Calculated properties

r2SCAN+rVV10 gives magnesium-doped wurtzite ZnS (16.7% of cation sites) (no applied stress, one quasirandom Zn₄₀Mg₈S₄₈ supercell, single-domain homogeneous reversal by way of the h-BN-type structure) a volume per cation site (at the transition state) of 39.40 Å³, a c/a ratio (at the transition state) of 1.425 and a computed band gap (at the transition state) of 2.0 eV.

r2SCAN on PBEsol geometries gives randomly distributed substitutional Zr on Al sites in Al in Fm3̄m (12.0 for every 100 atomic sites of the perfect crystal) a rough share of the projected density of states at the Fermi level (on Al) of 49 % and a rough share of the projected density of states at the Fermi level (on Zr) of 51 %.

r2SCAN+rVV10 gives one H atom on free-standing graphene with a divacancy whose 4 rim atoms are replaced by N (where it lands) a distance from the sheet's mid-plane of 0.00 Å, a Bader charge of H of 0.59 e, a magnetic moment in the PAW sphere of H of 0.00 μB, a shortest distance from the guest H to the sheet's N of 1.05 Å, a largest displacement of an atom of the sheet of 0.16 Å and a net spin moment of 1 μB.

LDA on r2SCAN+rVV10 geometries predicts that a ferroelectric Pca2_1 Hf₀.₅Zr₀.₅O₂(001) film sandwiched between W(110) electrodes under short-circuit conditions (single-domain ordered alloy film of 8 cation planes at a biaxial strain of +1%, atomically sharp contacts to bcc tungsten strained to match it, polarization with respect to the cubic fluorite phase) (remark: not checked against measurements) has an out-of-plane electric field in the film (negative if it opposes the polarization) of 2.8 MV/cm.

r2SCAN with a full core hole predicts that an O atom (neighbours Ga at 1.81 Å (which has 4 O), Ga at 1.86 Å (5 O), In at 2.38 Å (6 O)) in amorphous mixed oxide of indium, gallium and zinc in the atomic proportions 1:4:1 (non-defective cell, melt-quench realization 8, spectrum broadened by 1 eV, photon energies calibrated using the experimental ZnO peak) (remark: not checked against measurements; a learned potential made the glass) has a peak cross-section of the O K-edge absorption (the only peak) of 1.26 Mb.

DFT (PBEsol) gives the band of the O-H stretch of OH bonded to Ir and Si (one mode per cell) at the reacting site after the step O-H* + Ir(EtCp)(cod) → O-Ir(cod)* + EtCpH (cod = 1,5-cyclooctadiene) on α-cristobalite SiO2(101) with 4.9 single silanols per nm² (1.6 nm² cell) (remark: another conformer than in r2SCAN+rVV10; the product may have lower forms) a mean length of the stretching bonds of 0.991 Å.

optB88-vdW on rev-vdW-DF2 geometries gives an ordered monolayer of the phosphonic acid C12H11O3P (R-PO(OH)2 → RPO3H* + H*, R = biphenyl-4-yl, H* on a surface anion) on bare rutile SnO₂(110) (coverage 4.66 molecules nm⁻², 2 per surface cell) (remark: this kind of calculation missed its lab check; sensitive to the slab's thickness; such changes were mostly too negative; not every molecule is bonded to the surface; protons moved, so the layer isn't quite the equation's product) a change in work function on coating (the step in the vacuum level, with no band bending) of -2.58 eV.

rev-vdW-DF2 gives the band of the up-and-down vibration of H bonded to three Ru (one mode per cell) at the reacting site after the step OMe* → H2C=O* + H* (earlier: OMe is adsorbed alone) on adsorbate-free Ru(0001) (lateral cell size 1.0 nm²) (remark: not checked against measurements; the product may have lower forms) an infrared intensity (per cell, field normal to the surface) of 0.0 km/mol.

DFT (PBEsol) predicts that the band of the bend of SiH bonded to three Si (4 modes per cell) at the reacting site after the step O-H* + O-MoO2Cl* → (O)2MoO2* + HCl (earlier: MoO2Cl2 binds at O-H and loses Cl as HCl) on Si(100)-(2×1):H,OH (one of each per dimer, OH at the same end of every dimer in a row) (lateral cell size 1.2 nm²) (remark: the product may have lower forms) has a harmonic wavenumber (intensity-weighted mean) of 575 cm-1.

TASK predicts that Hf on Si's site near the interface of monoclinic HfO2(001) on amorphous SiO2 (at a depth of 1.6 Å in amorphous SiO₂ from interface 2, 4-fold coordinated by O) (remark: one site in one model; shallow levels aren't counted) has a stable charge across the gap of monoclinic HfO2 of 0.00 e.

DFT (PBEsol) gives the band of the antisymmetric C-H stretch of CH3 bonded to Si (2 modes per cell) at the reacting site after the step SiH3CH3(g) → SiH2CH3* + H* (at the two atoms of one dimer (bare Si and bare Si)) on clean Si0.5Ge0.5(001)-2×1 (2.5 nm² cell) (remark: not checked against measurements; the product may have lower forms) an infrared intensity (per cell, field normal to the surface) of 1.2 km/mol.

optB88-vdW//rev-vdW-DF2 gives Br adatom on Al-precovered (6.5 per nm²), Al-terminated Al₃Ta(110) (simulation cell of 1.4 nm² in the surface plane) (remark: the same calculation in rev-vdW-DF2 missed its lab check on clean surfaces) an adsorption energy (negative if bound) of -3.35 eV and a change in adsorption energy from the clean surface (positive if weaker) of 0.08 eV.

HSE06 on r2SCAN geometries gives an O atom (bonded to 3 Ga at 1.84 to 1.94 Å) in a-In-Ga-O (cation ratio In:Ga = 1:1) (undefected host, quenched structure no. 8) (remark: such values missed their lab check; a learned potential made the glass) a quadrupole coupling C_Q of ¹⁷O of 4.92 MHz.

optB86b-vdW on r2SCAN geometries gives manganese diffusion by exchange with a vacancy in NbC in Fm3̄m (C-site substitutional–vacancy pair, vacancy also on the C site) (remark: the same calculation in r2SCAN missed its lab check) an activation energy of diffusion at a fixed vacancy concentration of 1.91 eV.

HSE06 on r2SCAN geometries predicts that an O atom (bonded to 2 Ga and 1 Zn; 3.76 Å from the defect) at an O vacancy holding one H (charge +1; as H on metal; the missing O was bonded to 2 Ga and 1 Zn; nearest metals Ga at 1.6 Å, Zn at 2.3 Å, Ga at 2.8 Å, Ga at 2.8 Å and Ga at 3.2 Å) in a-Ga-Zn-O (cation ratio Ga:Zn = 5:1) (remark: such values missed their lab check; a learned potential made the glass) has a quadrupole coupling C_Q of ¹⁷O of 4.84 MHz.

PBEsol on r2SCAN+rVV10 geometries predicts that anatase-phase TiO₂ with 1 Bi substituted for Ti and 1 H inserted interstitially in a cell of 16 formula units (most favorable arrangement found, cell and ions relaxed, space group Pm, axes referred to ideal anatase, a ≤ b) (remark: not checked against measurements) has a mean Born effective charge of Ti along a of 6.40 e, a mean Born effective charge of Ti along b of 6.23 e, a mean Born effective charge of Ti along c of 5.53 e, a mean Born effective charge of Bi along a of 5.06 e, a mean Born effective charge of Bi along b of 4.59 e and a mean Born effective charge of Bi along c of 4.88 e.